| compound | system | functional | remark | result |
|---|---|---|---|---|
| splitting of adsorbed HCO into adsorbed CH and one oxygen adatom on the silicon-terminated (210) face of HfSi (axis lengths b < c < a) | - | optB88-vdW//rev-vdW-DF2 | the same calculation in rev-vdW-DF2 missed its lab check | activation energy (Ea) relative to the adsorbed reactant state 0.62 eV |
| Co–CH3N(CH2)CH2CH2N(CH3)CH3 bond cleavage, Co(CH3N(CH2)CH2CH2N(CH3)CH3)* → Co* + CH3N(CH2)CH2CH2N(CH3)CH3*, on Co/Si-terminated CoSi2 (110) | - | rev-vdW-DF2 | this method missed its lab check; an earlier saddle may be higher | activation energy (Ea) relative to the adsorbed reactant state 0.50 eV |
| the reaction SiCl3CH3* → SiCl2CH3* + Cl* on Mo/Si-terminated tetragonal MoSi2(110) | - | r2SCAN+rVV10//rev-vdW-DF2 | the same calculation in rev-vdW-DF2 missed its lab check; the saddle has no imaginary mode on a rigid slab | activation energy (Ea) relative to the adsorbed reactant state 0.44 eV; transition-state level on the energy profile, with the gas-phase reactant as zero -1.12 eV |
| Co–CH3CH(CH3)NC(CH3)NC(CH3)CH3 bond cleavage, Co(CH3CH(CH3)NC(CH3)NC(CH3)CH3)* → Co* + CH3CH(CH3)NC(CH3)NC(CH3)CH3*, on Co/Si-terminated CoSi (100) | - | optB88-vdW//rev-vdW-DF2 | the same calculation in rev-vdW-DF2 missed its lab check; the path may rise further; only an estimate, as no saddle converged | activation energy (Ea) relative to the adsorbed reactant state 1.01 eV |
| reaction AlH2(MeCp)* → AlH2* + (MeCp)* on Al-terminated D023-ZrAl3(110) | - | optB88-vdW//rev-vdW-DF2 | the same calculation in rev-vdW-DF2 missed its lab check | activation energy (Ea) relative to the adsorbed reactant state 0.63 eV; transition-state level on the energy profile, with the gas-phase reactant as zero -1.94 eV |
| reaction SiH3N(CH3)2* → N(CH3)2* + SiH3* on Si-terminated IrSi(011) (axes b < a < c) precovered with 2.5 CH2CHCH2 per nm² | 1.57 nm² cell | rev-vdW-DF2 | this method missed its lab check on clean surfaces' barriers; the layer rearranges into a higher form than its reference, and a lower one may exist; it may split as it lands; the path may rise further; only an estimate, as no saddle converged | activation energy (Ea) relative to the adsorbed reactant state 0.34 eV |
| step CH3OH* → CH3* + OH* on the (0001) surface of ruthenium precovered with 1.3 (Cp) per nm² | 1.59 nm² cell | rev-vdW-DF2 | this method missed its lab check on clean surfaces' barriers; a structure isn't fully relaxed; a lower path, on which other bonds change too, may exist | activation energy (Ea) relative to the adsorbed reactant state 1.55 eV; reverse activation energy relative to the separately adsorbed products 2.48 eV; transition-state level on the energy profile, with the gas-phase reactant as zero 0.87 eV |
| RuCl4* → RuCl3* + Cl* on Ru/Si-terminated CsCl-type RuSi(110) with 4.1 I/nm² preadsorbed | 0.97 nm² cell | RPBE//rev-vdW-DF2 | the layer rearranges into a higher form than its reference, and a lower one may exist; an adsorbed state may be short-lived; the saddle has no imaginary mode on a rigid slab | activation energy (Ea) relative to the adsorbed reactant state 0.65 eV |
| splitting of N2H4* into 2 NH2* on the rhodium (211) facet bearing an acetylacetonate (acac) adlayer of 1.7 ligands per nm² | 1.78 nm² cell, acac: acetylacetonate | r2SCAN+rVV10//rev-vdW-DF2 | the same calculation in rev-vdW-DF2 missed its lab check on clean surfaces' barriers; the slab's lower magnetic state isn't used | activation energy (Ea) relative to the adsorbed reactant state 0.59 eV; reverse activation energy relative to the separately adsorbed products 2.60 eV |
| the reaction SiCl3CH2CHCH2* → SiCl2CH2CHCH2* + Cl* on Ni/Si-terminated NiSi(010) (axes b < a < c) | - | rev-vdW-DF2 | this method missed its lab check; the saddle is mainly another motion than the bond's breaking | activation energy (Ea) relative to the adsorbed reactant state 0.47 eV; transition-state level on the energy profile, with the gas-phase reactant as zero -1.61 eV |
| the reaction Ir(acac)3* → Ir(CH3C(O)CC(CH3)O)(acac)2* + H* on Ir(211) precovered with 5.5 H per nm² | 1.82 nm² cell, acac: acetylacetonate | optB88-vdW//rev-vdW-DF2 | the same calculation in rev-vdW-DF2 missed its lab check on clean surfaces' barriers | activation energy (Ea) relative to the adsorbed reactant state 1.05 eV; coverage-induced shift of the transition-state energy from its clean-surface value, both relative to the gas phase 1.58 eV |
| reaction Al(CH3CH(CH2)CH3)2(Me-amd)* → Al(CH3CH(CH2)CH3)2* + Me-amd* on Al/Cu-terminated θ-CuAl2(101) | Me-amd: N,N'-dimethylacetamidinate | rev-vdW-DF2 | this method missed its lab check | activation energy (Ea) relative to the adsorbed reactant state 0.27 eV; transition-state level on the energy profile, with the gas-phase reactant as zero -1.31 eV |
| the reaction P(CH3)3* → P(CH3)2* + CH3* on Al/Cu-terminated η2-CuAl(001) (axes b < c < a) | - | rev-vdW-DF2 | this method missed its lab check | activation energy (Ea) relative to the adsorbed reactant state 1.73 eV; transition-state level on the energy profile, with the gas-phase reactant as zero 0.36 eV |
| surface reaction CH3NH(ads) → CH3N(ads) + H(ads) on ScSi(010) with mixed Sc/Si termination (c < a < b) | - | RPBE//rev-vdW-DF2 | - | activation energy (Ea) relative to the adsorbed reactant state 1.77 eV |
| bond-breaking step MoCl4* → MoCl3* + chlorine adatom on molybdenum (110) with a preadsorbed CO density of 10.7 nm⁻² | 1.12 nm² cell | optB88-vdW//rev-vdW-DF2 | the same calculation in rev-vdW-DF2 missed its lab check on clean surfaces' barriers; it may split as it lands; a ligand has nearly left the adsorbed molecule; the saddle has no imaginary mode on a rigid slab | activation energy (Ea) relative to the adsorbed reactant state 0.70 eV |
| the reaction Ni(CH2CHCH2)(Cp)* → Ni(Cp)* + CH2CHCH2* on Al/Ni-terminated NiAl(110) precovered with 22.4 Ni per nm² | 0.94 nm² cell | RPBE//rev-vdW-DF2 | the surface itself rearranges; may include the slab's own magnetism; the program warned about an electronic state; an adsorbate's ring lies on the surface, and has nearly left its metal; an adsorbed state may be short-lived; the layer rearranges into a higher form than its reference, and a lower one may exist; only an estimate, as no saddle converged | activation energy (Ea) relative to the adsorbed reactant state 0.42 eV |